crystal  space group  system  theory  work function [eV]
Au3Ge4InSr2(100) slab  P-4m2, No. 115  top layer SrAuInGe2, then SrAu2Ge2  r2SCAN  3.95
Au4HfY(100) slab  P4/mmm, No. 123  top layer YAu2, then HfAu2  r2SCAN  3.60
Al2AuTi3(001) slab  Cmmm, No. 65  top layer AuAl2, then 3 Ti  r2SCAN  4.57
CoSc(100) slab  Pm-3m, No. 221  top layer Sc, then Co  r2SCAN  3.31
GaIr2SiSr(112) slab  P4/nmm, No. 129  top layer Si, then Ir  r2SCAN  3.72
Co2Ga2Ge(10-10) slab  P-3m1, No. 164  top layer Ge, then CoGa  r2SCAN  4.60
ZrMn4Al  F-43m  (111) surface, ending in Al over Mn  r2SCAN  4.47
CeMg2Ni9(0001) slab  R-3m, No. 166  top layer a half-occupied layer of Ni, then Mg  r2SCAN  3.48
Ba3Sc2Cr2As2O5  I4/mmm  (101) surface, ending in ScO over O  r2SCAN  3.37
CaPdPb  P-62m  (11-21) surface, ending in half a plane of Pd over 2 Pd  r2SCAN  3.55
B6Fe2Gd5(0001) slab  R-3m, No. 166  top layer Gd, then 2 Gd  r2SCAN  2.86
LaNi2Sn2(001) slab  P4/nmm, No. 129  top layer La, then Sn  r2SCAN  2.15
CdGe2Nd2(110) slab  P4/mbm, No. 127  top layer a half-occupied layer of Cd, then Nd  r2SCAN  3.54
Sc8Se  P-62m  (10-10) surface, ending in Sc over Sc and Sc  r2SCAN  3.32
Zr9Mo4B  P63/mmc  (10-10) surface, ending in half a plane of Zr over B  r2SCAN  3.63
CoPd3(100) slab  P4/mmm, No. 123  top layer 2 Pd, then CoPd  r2SCAN  4.52
CoNb4P(100) slab  P4/mcc, No. 124  top layer Nb, then Nb and Co  r2SCAN  3.74
inverse perovskite Dy3InN(110) slab  -  top layer a half-occupied layer of Dy, then DyInN  r2SCAN  2.70
β-FeHTi(100) slab  Pmma, No. 51  top layer a half-occupied layer of H, then TiFe  r2SCAN  4.55
Ag4La3Si4(010) slab  Immm, No. 71  top layer Ag4La3Si4, then Ag4La3Si4  r2SCAN  3.74
Ca2Pt4Ge3Si  P-4m2  (001) surface, ending in Ca over Pt  r2SCAN  2.22
Y3Mg2Au3In  Amm2  (131) surface, ending in half a plane of MgAu over 2 Au  r2SCAN  3.59
CrSi2-type HfSn2(10-10) slab  -  top layer 2 Sn, then Sn  r2SCAN  4.24
KP2Rh2(101) slab  I4/mmm, No. 139  top layer a half-occupied layer of K, then Rh  r2SCAN  3.27